Computed values

crystal; symmetry; method; formation energy [eV/atom]
Mn₂IrNi₃Ga₂; P4̄m2; DFT (LDA); -0.24